Simulation summary

With r2SCAN+rVV10, we obtain for orthorhombic RbSrCl3 (Cmcm) an E_f of -2.66 eV/atom.